{"compound": "orthorhombic RhPt₃", "space_group": "Pmmm, orthorhombic", "method": "LDA (VWN)", "calculated band gap [eV]": 0.0}
{"compound": "tetragonal MgInBr₂Cl", "space_group": "P4/mmm, tetragonal", "method": "r2SCAN", "energy of formation [eV/atom]": -1.5}